Simulation summary

crystal; symmetry; system; method; remark; result
hexagonal La2O3; -; hafnium–oxygen complex (Hf_La–O_i), charge +2, spin 1/2, about C1 symmetry, nucleus: O with 1 Hf at 2.05 Å and 3 La at 2.43 to 3.03 Å, 2.43 Å from the atom with the most spin; HSE06; -; "isotropic hyperfine interaction with the oxygen-17 nucleus -43.5 MHz; anisotropic ¹⁷O hyperfine coupling constant b (A∥ = a + 2b) -41.2 MHz; ¹⁷O CQ -4.66 MHz; asymmetry parameter η 0.31; Voronoi spin population of the atom 0.256 electrons; s contribution to the site's PAW-sphere spin magnetisation 0.007 electrons"
monoclinic ZrO2; P21/c; La on Zr's site, charge +2, spin 3/2, about C1 symmetry, nucleus: O with 1 O at 2.10 Å and 4 Zr at 2.22 to 2.45 Å, 8.09 Å from the atom with the most spin; r2SCAN on HSE06 geometries; "a lower, rearranged state exists; in a test radical the isotropic part was over 25% off the all-electron value"; "isotropic hyperfine interaction with the oxygen-17 nucleus -30.4 MHz; anisotropic ¹⁷O hyperfine coupling constant b (A∥ = a + 2b) -23.1 MHz"
surface-hydroxylated m-HfO2(-111) (2.3 OH_t and 2.3 OH_br per nm²); -; "O atom (in C6H15O3Ti; bonded to C and Ti, and to Hf of the surface) of the adsorbed product of the step O-Ti(OiPr)3* + H2O → O-Ti(OH)(OiPr)2* + iPrOH (earlier: Ti(OiPr)4 binds at O-H and loses OiPr as iPrOH), θ = 0.76 nm⁻²"; PBEsol ΔSCF on r2SCAN+rVV10 geometries; "its lab check passed, but had no case like this; the product may have lower forms"; "BE(O 1s) relative to E_vac of the surface prior to adsorption (single-line experimental calibration) 536.57 eV; ΔBE(O 1s) vs. the substrate peak 1.22 eV"
rhombohedral TiBaO3; -; silver-for-barium substitution (Ag_Ba), atoms exchanged with reservoirs of the pure elements; HSE06; not checked against measurements; "defect formation enthalpy with the Fermi energy at midgap 6.66 eV; stable charge state q at midgap EF -1 e; formation energy E_f of the defect with charge +1 for a Fermi level at the top of the valence band 6.89 eV; formation energy E_f of the defect with charge -1 for a Fermi level at the top of the valence band 8.74 eV"
Si4O5N2 on Si(001); -; "regular Si-Si bond with added 2 H (charge +2; 0.6 Å into the Si from the interface; nearest its centre are H at 0.7 Å, Si at 1.3 Å and O at 2.2 Å) in a stack"; PBEsol on HSE06 geometries; "atoms' shifts narrowly missed their lab check; one small model of the interface"; "defect-induced initial-state O 1s core-level shift for one atom 3.4 Å from the defect center 0.90 eV; defect-induced initial-state N 1s core-level shift for one atom 3.5 Å from the defect center 1.04 eV; defect-induced initial-state Si 2p core-level shift for one atom 3.8 Å from the defect center 0.71 eV; defect-induced initial-state Si 2p core-level shift for one atom 4.2 Å from the defect center 0.73 eV; defect-induced initial-state Si 2p core-level shift for one atom 4.9 Å from the defect center 1.20 eV; defect-induced initial-state O 1s core-level shift for one atom 5.1 Å from the defect center 0.97 eV"
amorphous In-Ga-Zn oxide (In:Ga:Zn = 1:3:6); -; "O atom (bonded to 1 Ga and 2 Zn; 3.83 Å from the defect) at an O vacancy (charge 0; the missing O was bonded to 1 Ga and 3 Zn; nearest metals Zn at 1.5 Å, Ga at 2.2 Å, Zn at 2.4 Å, Zn at 2.6 Å and Ga at 3.1 Å)"; HSE06 on r2SCAN geometries; "such values missed their lab check; a learned potential made the glass; it may ionize in a larger cell; the sign means little, as η is near 1"; ¹⁷O quadrupolar coupling constant C_Q -4.98 MHz
substitutional In at a lattice site 3.4 Å below the ferromagnetic Ni(100) surface; -; -; r2SCAN+rVV10 on rescaled rev-vdW-DF2 geometries; the same calculation in rev-vdW-DF2 missed its lab check on pure metals; "In-for-Ni substitutional energy with μ(In) = E(InH3, gas) − (3/2)E(H2, gas) and μ(Ni) = E(FM bulk Ni) per atom -1.67 eV; impurity segregation energy, E(this site) − E(same site type 5.2 Å deep) -0.01 eV"
a Ge dangling bond (backed by two Ge and one Si) near the interface of SiO2 on relaxed Si0.25Ge0.75(001); -; 0.5 Å into the Si0.25Ge0.75 from interface 2, total charge 0, reaction: Ge• + HCl → Ge-Cl + H; HISS; "one path at one site in one model; a route with other bond changes is lower; not checked against measurements"; TS energy referenced to the separated reactants, neutral dangling bond and gas-phase HCl 1.39 eV
zinc-blende ZnS; F-43m; Ge on Zn's site, net spin 1 μB at charge +1 and 0 μB at charge 0; DD-r2SCAN; such values missed their lab check; "reorganisation energy λ for q = +1, starting at the q = 0 equilibrium geometry 0.62 eV; Huang–Rhys S of the final charge state +1 after a vertical transition at the geometry of charge state 0 19; effective harmonic phonon energy of the q = +1 potential energy curve in the +1/0 configuration coordinate diagram 31 meV; reorganisation energy λ for q = 0, starting at the q = +1 equilibrium geometry 0.69 eV; Huang–Rhys S of the final charge state 0 after a vertical transition at the geometry of charge state +1 22; effective harmonic phonon energy of the q = 0 potential energy curve in the +1/0 configuration coordinate diagram 30 meV"
amorphous In-Ga mixed oxide with a molar In-to-Ga ratio of 3:1; -; "O atom (bonded to 3 In and 1 Ga; 3.99 Å from the defect) at interstitial H (charge +1; as a hydroxyl; nearest metals Ga at 2.2 Å, In at 2.6 Å, In at 2.6 Å, In at 2.7 Å and In at 2.7 Å)"; LAK on r2SCAN geometries; "such values missed their lab check; a learned potential made the glass"; ¹⁷O quadrupolar coupling constant C_Q 2.46 MHz
bimolecular gas-phase exchange Pt(CH3)Cl(CO)2 + Al(CH3)3 → Pt(CH3)2(CO)2 + Al(CH3)2Cl; -; -; PBE0-D3(BJ)//ωB97X-D3(BJ); not checked against measurements; activation enthalpy ΔH‡ at 298 K for the singlet pathway from isolated reactants -22.9 kJ/mol
bare CoSi2(111), ending in a Si-Co-Si trilayer; -; intact adsorbed PCl3, coverage 0.91 per nm²; r2SCAN on r2SCAN+rVV10 geometries; at best metastable, as a reacted form is lower; WF after adsorption 5.17 eV
tetragonal IrO2; P4_2/mnm; interstitial platinum diffusion; r²SCAN; "not checked against measurements; a structure wasn't relaxed in its final electronic state"; "migration energy along [001] 0.37 eV; barrier to long-range 3D migration 2.05 eV; dissolution energy of Pt at the rate-limiting saddle point (reference: bulk platinum) 6.71 eV"
the reaction Ni(CH2CHCH2)(Cp)* + H* → Ni(CH2CHCH2)* + CpH* on Ni/Si-terminated NiSi(111) precovered with 2.6 H per nm²; -; 1.16 nm² cell; harmonic transition-state theory on rev-vdW-DF2; "this method missed its lab check on clean surfaces' barriers; the layer rearranges into a higher form than its reference, and a lower one may exist; DFT didn't follow the whole path; may be too fast, as any rise to the separated fragments isn't counted"; "lg(kf/s⁻¹) at 200 °C, site-normalised, unit coverages 4.0; lg(kf/s⁻¹) at 300 °C, site-normalised, unit coverages 5.6; lg(kf/s⁻¹) at 400 °C, site-normalised, unit coverages 6.7"
gas-phase protolysis of the iridium hexafluoroacetylacetonate Ir(hfac)(CO)2 by CH3OH to Ir(CH3O)(CO)2 + enol Hhfac; -; Hhfac: hexafluoroacetylacetone (enol), hfac: hexafluoroacetylacetonate; collision-limit rate theory on PW6B95-D3(BJ)//ωB97X-D3(BJ); "the same calculation in ωB97M-V missed its lab check on rates; no saddle was found, and the real rate may be far lower"; "log10 of an upper limit on the rate constant (cm³ molecule⁻¹ s⁻¹) at 100 °C in the high-pressure limit -27.9; log10 of an upper limit on the rate constant (cm³ molecule⁻¹ s⁻¹) at 200 °C in the high-pressure limit -23.5; log10 of an upper limit on the rate constant (cm³ molecule⁻¹ s⁻¹) at 300 °C in the high-pressure limit -20.7; log10 of an upper limit on the rate constant (cm³ molecule⁻¹ s⁻¹) at 400 °C in the high-pressure limit -18.7"
cubic Cu; Fm-3m; randomly distributed substitutional Ru on Cu sites, 5.8 for every 100 atomic sites of the perfect crystal; PBEsol; -; electronic density of states at the Fermi energy, N(EF) 0.38 states/(eV atom)
amorphous SiO2 with 1.4 free OH per nm²; -; ligand transfer O* + SOBr2 → O-SOBr* + Br*, which hands Br to a top Si atom (originally bonded to 4 O), 1.45 nm² cell; HSE06-D3(BJ)//r2SCAN+rVV10; "not checked against measurements; one patch of a glass that a learned potential made; the site is in a strained three-membered ring; the surface is metastable, as it has a lower form"; "adsorption energy E_ads prior to reaction, with negative values for exothermic adsorption -0.92 eV; energy of the product relative to the separated reactants -1.22 eV"
thermal ALD of Ru on Ru(0001) from Ru(hfac)2(CO)2, then CH3CH2I, then H2; -; doses: 10 Pa for 2 s then 100 Pa for 10 s then 100 Pa for 10 s, with 5 s purges, hfac: hexafluoroacetylacetonate; a mean-field microkinetic model on rev-vdW-DF2 (worse than guessing on published processes); "this model missed its lab check; the model has no sink for the precursor's carbon, so any that stays limits growth; by-products leave only because the model's crowding weakens their binding; self-limited growth, with solid C favoured"; "net Ru gain per ALD cycle at a substrate temperature of 200 °C 0.26 atoms/nm²; net Ru gain per ALD cycle at a substrate temperature of 400 °C 0.92 atoms/nm²"
(10-14) MnCl2 surface; -; reaction Mn* + 2 Cl* + C2H6(g) → Mn vacancy + MnCl(C2H5)(g) + HCl(g) at a top Mn atom (originally bonded to 5 Cl), in-plane supercell area: 1.58 nm2; ωB97M-V//r2SCAN+rVV10; r2SCAN+rVV10 missed its lab check on which materials etch; overall reaction energy per atom removed 5.29 eV
the gas-phase addition Mo((CH3)3CN)2Cl2 + Si2H6 → Mo(SiH3NC(CH3)3)((CH3)3CN)(SiH3)Cl2; -; -; PBE0-D3(BJ)//ωB97X-D3(BJ); not checked against measurements; ΔH_rxn at 298 K -53.0 kJ/mol
Si0.5Ge0.5 grown pseudomorphically on Si(001); -; "Ge atom (bonded to 3 Si at 2.37 to 2.41 Å and 1 Ge at 2.44 Å; 3.8 Å from the defect's centre; 4.9 Å into the Si0.5Ge0.5 from the interface) at a Ge vacancy (charge -1; spin moment 1 μB; 2.1 Å into the Si0.5Ge0.5 from the interface) in a stack"; HSE06 ΔSCF; "atoms' shifts narrowly missed their lab check; one small model of the interface; the mean of any spin-split line"; Ge 2p binding energy shift referenced to the average in the interior of defect-free Si0.5Ge0.5 -0.34 eV
precursor complex in the gas-phase ligand metathesis of RhCl3 with SiH3N(CH3)2 yielding Rh(N(CH3)2)Cl2 and SiH3Cl; -; multiplicity = 1; PBE0-D3(BJ)//ωB97X-D3(BJ); "not checked against measurements; a ground state's spin is unsure"; relative enthalpy at 298 K (vs. separated reactants) -180.1 kJ/mol
bimolecular gas-phase exchange SiF4 + SiCl(CH3)3 → SiClF3 + SiF(CH3)3; -; -; ωB97M-V//ωB97X-D3(BJ); not checked against measurements; activation enthalpy ΔH‡ at 298 K for the singlet pathway from isolated reactants 147.1 kJ/mol
Ni(CH2CHCH2)2 adsorbed on Al/Ni-terminated NiAl(110) precovered with 12.8 Al per nm²; -; 0.94 nm² cell; rev-vdW-DF2; "this method missed its lab check on clean surfaces; the surface itself rearranges"; chemisorption or physisorption energy (negative if bound) -1.99 eV